- MgRh4Al3 [No. 65], +0.5% (001) biaxial strain: GGA-PBEsol average DOS within approximately ±0.2 eV of the Fermi level 0.180 states/eV per atom, E_strain 0.656 meV per atom, mean biaxial stress (tension positive) 1.772 GPa
- Nb3MoN4 [No. 187], +1% (0001) biaxial strain: rev-vdW-DF2 average DOS within approximately ±0.2 eV of the Fermi level 0.304 states/eV per atom, E_strain 4.333 meV per atom, mean biaxial stress (tension positive) 6.695 GPa
- TiZnSn [P63/mmc]: PBEsol+SOC average DOS within approximately ±0.2 eV of the Fermi level 0.855 states/eV per atom, largest local spin magnetic moment μ_spin 0.598 μ_B, maximum absolute site-resolved orbital moment m_orb 0.008 μ_B
- AgSiBi2Te4 [No. 10], at 2 GPa: optB88-vdW average DOS within approximately ±0.2 eV of the Fermi level 0.441 states/eV per atom
- Pd6IrPt [No. 123]: LDA (VWN) average DOS within approximately ±0.2 eV of the Fermi level 1.744 states/eV per atom
- CoPtAl2 [No. 4], ε_[100] = +0.75%, uniaxial: HSE average DOS within approximately ±0.2 eV of the Fermi level 0.168 states/eV per atom, spin polarization near the Fermi level -42.15 %, largest local spin magnetic moment μ_spin 1.535 μ_B
- SrNiS3 [No. 194]: LDA average DOS within approximately ±0.2 eV of the Fermi level 0.375 states/eV per atom
- Pr2Ru2Al2C [No. 12]: GGA-PBEsol average DOS within approximately ±0.2 eV of the Fermi level 2.204 states/eV per atom, spin polarization near the Fermi level 71.82 %, largest local spin magnetic moment μ_spin 1.941 μ_B
- TiRu4In [No. 216]: r2SCAN+rVV10 average DOS within approximately ±0.2 eV of the Fermi level 1.052 states/eV per atom
- CrNbZn4 [No. 216]: GGA-PBEsol average DOS within approximately ±0.2 eV of the Fermi level 0.331 states/eV per atom, spin polarization near the Fermi level -54.59 %, largest local spin magnetic moment μ_spin 2.093 μ_B
- Nb4SiC5 [No. 160], at the lattice parameters of Ge4SiC5: rev-vdW-DF2 average DOS within approximately ±0.2 eV of the Fermi level 0.609 states/eV per atom
- HfPt2Se5Te [No. 156]: LDA average DOS within approximately ±0.2 eV of the Fermi level 0.198 states/eV per atom
- Ni4BPb [No. 123]: GGA-PBEsol average DOS within approximately ±0.2 eV of the Fermi level 0.649 states/eV per atom, Voigt–Reuss–Hill shear modulus 47.75 GPa, Hill Young's modulus EH 130.2 GPa, single-crystal elastic constant C11 217.7 GPa, single-crystal elastic constant C12 181.2 GPa, single-crystal elastic constant C13 98.02 GPa
- HfPdNi2Si4 [No. 6]: HSE average DOS within approximately ±0.2 eV of the Fermi level 0.315 states/eV per atom
- CaCrF6 [No. 148]: LDA average DOS within approximately ±0.2 eV of the Fermi level 0.945 states/eV per atom, spin polarization near the Fermi level 100 %, largest local spin magnetic moment μ_spin 1.825 μ_B
- MnFeCo3PtNi2 [No. 10]: HSE average DOS within approximately ±0.2 eV of the Fermi level 0.324 states/eV per atom, spin polarization near the Fermi level -26.89 %, largest local spin magnetic moment μ_spin 3.854 μ_B
- Ti3VC4 [No. 65]: AM05 average DOS within approximately ±0.2 eV of the Fermi level 0.328 states/eV per atom
- Ti2Co3Ga [R-3m]: BEEF-vdW average DOS within approximately ±0.2 eV of the Fermi level 1.022 states/eV per atom
- Mg5Zr4 [No. 139], +2% (110) biaxial strain: r2SCAN+D3(BJ) average DOS within approximately ±0.2 eV of the Fermi level 0.618 states/eV per atom, E_strain 4.878 meV per atom, mean biaxial stress (tension positive) 1.693 GPa
- Co3Ni4 [No. 139]: MS-B86bl average DOS within approximately ±0.2 eV of the Fermi level 0.851 states/eV per atom, spin polarization near the Fermi level -67.54 %, largest local spin magnetic moment μ_spin 1.832 μ_B
- Zr4AsSe5 [No. 12], under biaxial strain of +2.4% in the (001) plane, other dimensions fixed: HSE average DOS within approximately ±0.2 eV of the Fermi level 0.324 states/eV per atom, E_strain 14.39 meV per atom, mean biaxial stress (tension positive) 3.853 GPa
- Lu4AsTe3 [No. 65]: r²SCAN average DOS within approximately ±0.2 eV of the Fermi level 0.380 states/eV per atom
- Sr2RhCdN [P4/mmm], +2% uniaxial strain along [001]: LDA average DOS within approximately ±0.2 eV of the Fermi level 0.404 states/eV per atom, E_strain 6.638 meV per atom, σ (uniaxial, tension positive) 4.826 GPa
- W2CoAl3 [No. 166], +1.5% (0001) biaxial strain: LAK average DOS within approximately ±0.2 eV of the Fermi level 0.279 states/eV per atom
- Mg3La3NiPd2 [No. 189], +2% (10-10) biaxial strain: r²SCAN average DOS within approximately ±0.2 eV of the Fermi level 0.745 states/eV per atom, E_strain 4.083 meV per atom, mean biaxial stress (tension positive) 1.387 GPa
- Fe4PtNi5 [No. 12]: BEEF-vdW average DOS within approximately ±0.2 eV of the Fermi level 0.744 states/eV per atom, spin polarization near the Fermi level -58.66 %, largest local spin magnetic moment μ_spin 2.780 μ_B
- Zr3TiNb2Ge4 [Amm2]: LDA average DOS within approximately ±0.2 eV of the Fermi level 0.489 states/eV per atom
- Fe2Rh3Pt2Ni [No. 25], at the lattice parameters of Fe2Co3Pt2Ni: r2SCAN-L (remark: doubtful) average DOS within approximately ±0.2 eV of the Fermi level 1.146 states/eV per atom
- ordered InAs0.2Sb0.8 [No. 166], at 6 GPa: TM average DOS within approximately ±0.2 eV of the Fermi level 0.570 states/eV per atom
- Sc4AsSe3 [No. 65]: HLE17 average DOS within approximately ±0.2 eV of the Fermi level 0.636 states/eV per atom
- BAl3N2P2 [No. 156]: r²SCAN average DOS within approximately ±0.2 eV of the Fermi level 0.125 states/eV per atom
- Hf3Zr3PtSb2 [P-62m], +2% biaxial strain in the (0001) plane: LDA average DOS within approximately ±0.2 eV of the Fermi level 0.568 states/eV per atom